Simulation summary

MACE-MPA-0 (machine-learned potential) predicts that Ni₃ISn₂N (R3m) (-0.5% uniaxial strain along [1-100]) has an E_strain of 0.054 meV/atom and a uniaxial stress (tension positive) of -0.203 GPa.
DFT (PBEsol) gives Mg₂ZnO₃ (I4/mmm) (+0.8% uniaxial strain along [100]) an E_strain of 0.449 meV/atom and a uniaxial stress (tension positive) of 2.117 GPa.
DFT (PBEsol) predicts that SnSi₂ (Cm) (+1.2% uniaxial strain along [100]) has an E_strain of 1.144 meV/atom and a uniaxial stress (tension positive) of 1.250 GPa.
SevenNet-l3i5 (machine-learned potential) gives BaCa₂PAs (P4mm) (-0.8% biaxial strain in the (100) plane) an E_strain of 0.763 meV/atom and a mean biaxial stress (tension positive) of -0.409 GPa.